First-principles data

compound & space group & functional & result & experiment \\
\hline
K2YPaSe4 & P2/m & r2SCAN+rVV10 & K 3p orbital occupancy per atom 6.0; mean energy of the filled potassium 3p states measured from the Fermi level -15.39 eV; Y 4d orbital occupancy per atom 1.8; Pa 6d orbital occupancy per atom 2.4; Pa 5f orbital occupancy per atom 1.9; mean energy of the filled protactinium 5f states measured from the Fermi level -0.86 eV & - \\
Ni3La4Ge8 & Pmm2 & r2SCAN & elastic stiffness constant C11 169 GPa; elastic stiffness constant C12 49.7 GPa; elastic stiffness constant C13 61.1 GPa; elastic stiffness constant C22 146 GPa; elastic stiffness constant C23 62.3 GPa; elastic stiffness constant C33 143 GPa & - \\
Nb2PTe2 & R-3m & r2SCAN+rVV10 & incompressibility 46 GPa & - \\
CaYMgGa & F-43m & r2SCAN & average net Bader charge per Ca atom 1.25 e; average net Bader charge per Y atom 1.21 e; average net Bader charge per Mg atom -0.28 e; average net Bader charge per Ga atom -2.18 e & - \\
Pt2La2O5 & P42/m & r2SCAN & O 2p orbital occupancy per atom 4.8; oxygen 2p band centre (filled states only, valence band top at zero) -3.73 eV & - \\
VAl4MgO8 & R3m & r2SCAN+U & conduction-band effective mass parallel to the ab plane 0.43 m_e; c-axis electron effective mass 0.37 m_e & - \\
Sn4ZnRu & I4/mcm & r2SCAN & DOS at E_F with SOC 0.24 per eV per atom & - \\
InY3Te & P21/m & r2SCAN+rVV10 & interband ε_2 at 0.5 eV 52; interband ε_2 at 0.75 eV 31; interband ε_2 at 1 eV 22; interband ε_2 at 1.25 eV 20; interband ε_2 at 1.5 eV 18; interband ε_2 at 2 eV 12 & - \\
LiNH11B3 & Cc & r2SCAN+rVV10 shifted to the HSE06 gap & E_onset (direct absorption, α = 1/μm) 7.49 eV; theoretical absorption onset energy minus bandgap 0.09 eV; E_onset (direct absorption, α = 10/μm) 7.71 eV; linear absorption coefficient (direct transitions, 589 nm) 0.00 per μm; ideal solar cell efficiency for a 0.5 μm thick absorber with direct absorption only 0.0 % & - \\
Ti3VIn2 & P-3m1 & r2SCAN + SOC & MCA constant -0.11 MJ/m³; magnetic anisotropy energy (MAE) -0.075 meV per magnetic atom; magnetization due to electron spin 0.09 T & - \\
Zn2MgSrO4 & I-42m & r2SCAN & incompressibility 103 GPa & - \\
CsAg2BiS3 & P21/c & r2SCAN+rVV10 & shear modulus 9.8 GPa; E-modulus 26.6 GPa; transverse contraction ratio 0.36; calculated density 5.92 g/cc; bulk modulus −V(∂P/∂V) 32.9 GPa; elastic anisotropy index Aᵁ 6.2 & - \\
C12H17N4O6P & Pmn21 & r2SCAN + SOC & valence-band spin-splitting energy 0.00 meV; spin splitting of the conduction band 0.00 meV & - \\
Y2TlRbS4 & P-6m2 & r2SCAN+rVV10 shifted to the HSE06 gap & ordinary refractive index at 589 nm 2.47; refractive index along the c axis at 589 nm 2.48 & - \\
Cu2HfTe2Se & C2/m & r2SCAN & Hf-site V_zz 9.07 ×10²¹ V/m²; EFG asymmetry (Hf) 0.98; unsigned quadrupole coupling constant (QCC) of Hf 739 MHz; highest pure quadrupole resonance frequency of hafnium 142 MHz; Se-site V_zz 10.3 ×10²¹ V/m²; EFG asymmetry (Se) 0.43 & - \\
CsPF6 & R-3m & r2SCAN & formation energy per atom -3.04 eV atom⁻¹ & CsPF6 (Fm-3m): formation enthalpy = -2379 kJ/mol (298 K) \\
ordered SrPt2In0.5Ga1.5 & P-4m2 & r2SCAN & Drude plasma energy ħΩ_p 4.71 eV; root-mean-square Fermi velocity 6.33 ×10⁵ m/s; ρλ 14.6 ×10⁻¹⁶ Ω m²; plasma frequency along the direction where it is lowest 3.41 eV; highest plasma frequency ω_p in any direction 5.24 eV; resistivity–mean free path product along the best axis 11.5 ×10⁻¹⁶ Ω m² & - \\
La3AsO6 & Cmc21 & r2SCAN & electron density-of-states effective mass 9.4 m_e; conduction-band effective DOS at 300 K 7.2e+20 cm⁻³; CB1–CB2 separation 0.00 eV; hole mass 4.7 m_e; effective hole mass for density of states calculations 11 m_e; N_V (300 K) 8.8e+20 cm⁻³ & - \\
Hf6CN & P-31c & r2SCAN & Re ε_r at 633 nm wavelength 5.1; imaginary permittivity ε″ at 633 nm 18 & - \\
K2GeCl4F2 & C2/m & r2SCAN & theoretical smallest valence-to-conduction band separation at the same k-point 3.63 eV & - \\
Ba2IrPd3Sb4 & P-4m2 & r2SCAN & interband ε_2 at 0.5 eV 41; interband ε_2 at 0.75 eV 37; interband ε_2 at 1 eV 27; interband ε_2 at 1.25 eV 23; interband ε_2 at 1.5 eV 13; interband ε_2 at 2 eV 9.0 & - \\
Mg4La3 & I4/mmm & r2SCAN & ρλ along the worst axis 27.0 ×10⁻¹⁶ Ω m² & - \\
GaVTaC & P-3m1 & r2SCAN & elastic stiffness constant C11 328 GPa; elastic stiffness constant C12 91.2 GPa; elastic stiffness constant C13 154 GPa; elastic stiffness constant C33 300 GPa; elastic stiffness constant C44 149 GPa; elastic stiffness constant C14 -9.1 GPa & - \\
SrMg4AgZn2 & R-3m & r2SCAN & Zn-site V_zz 1.02 ×10²¹ V/m²; EFG asymmetry (Zn) 0.00; unsigned quadrupole coupling constant (QCC) of Zn 3.01 MHz; highest pure quadrupole resonance frequency of zinc 0.902 MHz & - \\